Calculated properties

According to PET-OMat-S (machine-learned potential), SnGe3Si2N8 (R-3m) (remark: without LO-TO splitting) has a highest Γ-point phonon frequency of 805 cm-1.
At the r2SCAN meta-GGA level, RhSi<sub>2</sub> (Fm-3m) shows a ΔE<sub>f</sub> of -0.5 eV per atom.
At the HSEsol level, potassium metagallate (KGaO<sub>2</sub>) (I-42d) shows a theoretical E<sub>g</sub>^dir of 4.696 eV.
According to HSE06 hybrid DFT, AgCu5 (P4/mmm) (at 5 GPa) has a theoretical bandgap energy of 0.0 eV.
At the r2SCAN meta-GGA level, NbTiMo<sub>4</sub> (P3m1) shows a phonon-limited basal-plane resistivity at 300 K of 9.453 micro-ohm cm, a phonon contribution to the c-axis resistivity at 300 K of 11.12 micro-ohm cm, a dimensionless electron–phonon coupling λ<sub>el</sub>-ph of 0.334 and an electron MFP at 300 K of 9.595 nm.
According to rVV10, SrCaI4 (P2/m) (+2% biaxial strain in the (100) plane) has an E(ε) − E(0) of 3.011 meV per atom and an average of the two in-plane principal stresses (tension taken as positive) of 0.556 GPa.
At the HSE06 hybrid DFT level, molybdenum diphosphide (MoP<sub>2</sub>) (C2/m) shows a Debye temperature (elastic) of 642.8 K.
At the GGA-PBEsol level, Sr<sub>2</sub>CaSSe<sub>2</sub> (C2/c) (remark: doubtful) shows an electron effective mass m* of 0.38 m₀.
At the DFT-LDA level, Li2Ga2Se3Te (C2) shows a cell volume per atom of 24 A^3/atom.
At the PET-MAD-S 1.6 (machine-learned potential) level, NaFeS3 (R-3) (-1% biaxial strain in the (0001) plane) (remark: doubtful: it relaxed to a cell whose proportions differ from the given one's by over 8%) shows a cell volume per atom of 19 A^3/atom.
According to GGA-PBEsol, Ca<sub>2</sub>RhPdZn (Cm) has a cell volume per atom of 20 A^3/atom.
According to GGA-PBEsol, Ru<sub>2</sub>AgCu<sub>3</sub> (Amm2) (at 3 GPa) has a cell volume per atom of 13 A^3/atom.